According to MACE-MPA-0 (machine-learned potential), CdVO2S (P4/mmm) has a mean atomic volume of 16 Å^3/atom.